Crystal	Space group	System	Method	Remark	Surface energy [J/m2]	measured
magnesium hexafluorostannate(11-20)	#148	13.3 Å film	PET-MAD-S 1.6+D3(BJ) (machine-learned potential)	-	0.99	-
TiCrN(100)	#129	5.9 Å film	PET-OMat-S (machine-learned potential)	-	2.80	-
TiWB2(110)	#38	4.4 Å film	WC	doubtful: it includes the strain energy of another functional's geometry	3.59	-
hcp tin(0001)	-	10.7 Å film	LDA+SOC	doubtful: it includes the strain energy of another functional's geometry	0.57	Sn (I41/amd): mean surface energy 0.685 J/m² (solid-vapour, at the melting point)
corundum-type V2O3	R-3c	(10-11) surface, 6.0 Å film	SevenNet-l3i5 (machine-learned potential)	-	1.66	-
CoPd4Al5(110)	#123	4.2 Å film	MACE-MPA-0 (machine-learned potential)	-	1.35	-
CdSbO2Cl(010)	#11	6.0 Å film	vdW-DF3-opt1	doubtful: it includes the strain energy of another functional's geometry	0.65	-
RuRhPt2Al4(110)	#99	10.9 Å film	PBEsol	-	1.69	-
VNi(110)	#123	7.0 Å film	MEAM (force field)	-	2.14	-
LaPb(001)	#141	11.0 Å film	LDA	doubtful: it includes the strain energy of another functional's geometry	0.67	-
LaRhGe(11-20)	#194	4.2 Å film	HSE06	doubtful: it includes the strain energy of another functional's geometry	1.17	-
CoPdNi4(11-20)	#156	3.8 Å film	HSE06	doubtful: it includes the strain energy of another functional's geometry	1.48	-
Mg2Pd3As2(010)	#12	9.2 Å film	r2SCAN	-	1.08	-
Rh3Ni(111)	#221	6.4 Å film	PET-OMat-S (machine-learned potential)	-	1.87	-
Y3AgAl3Ge2	P-62m	(10-10) surface, 12.1 Å film	HSE06	doubtful: it includes the strain energy of another functional's geometry	1.13	-
chalcopyrite GaAlAs2(110)	-	18.0 Å film	mBEEF	doubtful: it includes the strain energy of another functional's geometry	0.77	-